Calculated properties

single Co adatom on Ti(0001) with both in-plane lattice constants reduced by 1.5%
functional: DFT (PBEsol)
remark: the program warned about an electronic state; functionals disagree on its spin
d(ad–Ti), shortest, most stable site: 2.26 Å
height h at the preferred adsorption site, above the top atom of the clean surface: 1.50 Å
adatom local spin magnetic moment, magnitude, by Hirshfeld analysis at the energetically most favorable site: 0.01 μB